Fe (110) on a WP₂ (010) substrate | r2SCAN+rVV10 | work of separation 3.15 J/m² | closest atomic contact across the interface 2.12 angstrom | Φ(film) − Φ(substrate) -0.03 eV
Fm-3m ThN(100) on I-43d Y2C3(100) | r2SCAN+rVV10 | work of separation 1.84 J/m² | closest atomic contact across the interface 2.34 angstrom | Φ(film) − Φ(substrate) -0.62 eV
Cu3Au(111) on IrO2(110) (rutile structure) | r2SCAN+rVV10 | work of separation 2.08 J/m² | Wad (capped at 2γ_metal) 2.08 J/m² | Young's contact angle 74 ° | interlayer distance at the interface 1.50 angstrom
Ni₂Si (210) (Co2Si type) with a Re (0001) overlayer | r2SCAN+rVV10 | work of separation 4.53 J/m² | Wad (capped at 2γ_metal) 4.53 J/m² | Young's contact angle 66 ° | interlayer distance at the interface 1.85 angstrom
TmAu (111) on a BaMg₂As₂ (0001) substrate | r2SCAN+rVV10 (remark: this method failed a lab check: work of separation) | work of separation 1.50 J/m²
ScNbO₄ (010) on a monoclinic HfZrO₄ (001) [ferroelectric hafnia (100)] substrate | r2SCAN+rVV10 | work of separation 2.81 J/m² | closest atomic contact across the interface 2.13 angstrom | interface dipole potential -0.56 eV
R-3m NaInS2(10-14) on F-43m ZnSe(110) | r2SCAN+rVV10 | work of separation 0.46 J/m² | closest atomic contact across the interface 2.44 angstrom | interface dipole potential -1.25 eV
P42/nmc HfO2(001) on P-421m BaTe3(001) | r2SCAN+rVV10 | work of separation 0.41 J/m² | closest atomic contact across the interface 2.65 angstrom | interface dipole potential 0.62 eV